Simulation summary

Calculations on the reaction [C6H6N]* + MoCl5 → Cl* + [C6H6N]MoCl4 at a full inhibitor layer of aniline (bound by aniline + OH* → C6H6N* + H2O; 4.2 per nm²), less one molecule per cell, on amorphous HfO2 with 6.7×10¹⁴ OH/cm² (1.19 nm² cell) with optB88-vdW//r²SCAN+rVV10 (remark: not checked against measurements; one patch of a glass that a learned potential made) yield a transition-state energy (relative to the separated reactants) of -0.82 eV, an activation barrier (from the adsorbed state) of 0.77 eV and a reaction energy (from the separated reactants to the separated products) of -0.70 eV.
With HSE06-D3(BJ)//r²SCAN+rVV10, we obtain for the reaction [C2H3O2]* + Mo(MeCp)(CO)2(NO) → [C2H3O2]Mo(MeCp)(CO)(NO)* + CO (Mo(MeCp)(CO)2(NO) = dicarbonyl(methylcyclopentadienyl)(nitrosyl)molybdenum) at a full inhibitor layer of acetic acid (bound by AcOH + NH2* → C2H3O2* + NH3; 4.3 per nm²), less one molecule per cell, on a-Si3N4 with 4.3 NH2/nm² and 4.3 NH/nm² (1.16 nm² cell) (remark: not checked against measurements; its edge-sharing tetrahedra may be unusually reactive; one patch of a glass that a learned potential made; the slab has a lower form) a transition-state energy (relative to the separated reactants) of 0.90 eV, an activation barrier (from the adsorbed state) of 1.80 eV, a reaction energy (from the separated reactants to the adsorbed products) of 0.43 eV and a reaction energy (from the separated reactants to the separated products) of 0.72 eV.
With HSE06-D3(BJ)//r²SCAN+rVV10, we obtain for the reaction [C7H17NO2Si]H* + Hf(NMe2)4 → [C7H17NO2Si]Hf(NMe2)3* + HNMe2 (Hf(NMe2)4 = tetrakis(dimethylamido)hafnium) at a full inhibitor layer of (3-aminopropyl)triethoxysilane (bound by APTES + H* → SiC7H18NO2* + C2H6O; 1.4 per nm²) on amorphous SiO2 with 4.1×10¹⁴ OH/cm² (1.45 nm² cell) (remark: not checked against measurements; a higher saddle may lie on the way; one patch of a glass that a learned potential made; the slab has a lower form) a transition-state energy (relative to the separated reactants) of -0.27 eV and an activation barrier (from the adsorbed state) of 0.46 eV.
Calculations on the reaction Hf(NMe2)4 → C8H23HfN4* + H* (by C-H scission; Hf(NMe2)4 = tetrakis(dimethylamido)hafnium) at a full inhibitor layer of 1,3-dimethylimidazol-2-ylidene (bound by IMe → C5H7N2* + ½ H2; 3.4 per nm²) on W(110) (clean surface) (1.48 nm² cell) with optB88-vdW//r²SCAN+rVV10 (remark: not checked against measurements) yield a transition-state energy (relative to the separated reactants) of 0.78 eV, an activation barrier (from the adsorbed state) of 1.66 eV, a shift of the transition-state energy by the inhibitor (inhibited less uninhibited surface, each at its best site) of 3.71 eV and a reaction energy (from the separated reactants to the adsorbed products) of 0.12 eV.
Calculations on the reaction Hf(MeCp)2Me(OMe) → C14H19HfO* + H* (by C-H scission; Hf(MeCp)2Me(OMe) = methoxo(methyl)bis(methylcyclopentadienyl)hafnium) at a full inhibitor layer of trimethoxy(propyl)silane (bound by Si(nPr)(OMe)3 → SiC6H15O3* + ½ H2; 1.9 per nm²), less one molecule per cell, on Ru(0001) (clean surface) (1.57 nm² cell) with optB88-vdW//r²SCAN+rVV10 (remark: not checked against measurements; an unconfirmed saddle; other bonds change too) yield a transition-state energy (relative to the separated reactants) of -0.47 eV, an activation barrier (from the adsorbed state) of 1.13 eV and a shift of the transition-state energy by the inhibitor (inhibited less uninhibited surface, each at its best site) of 1.11 eV.
With r²SCAN+rVV10, we obtain for the reaction [C2H3O2]* + Mo(MeCp)(CO)2(NO) → [C2H3O2]Mo(MeCp)(CO)(NO)* + CO (Mo(MeCp)(CO)2(NO) = dicarbonyl(methylcyclopentadienyl)(nitrosyl)molybdenum) at a full inhibitor layer of acetic acid (bound by AcOH + OH* → C2H3O2* + H2O; 5.4 per nm²) on amorphous Al2O3 with 7.2×10¹⁴ OH/cm² (1.11 nm² cell) (remark: not checked against measurements; from a constrained structure, not a true saddle; one patch of a glass that a learned potential made; the reference layer relaxed to a lower form; the slab has a lower form) a transition-state energy (relative to the separated reactants) of 0.95 eV and an activation barrier (from the adsorbed state) of 1.65 eV.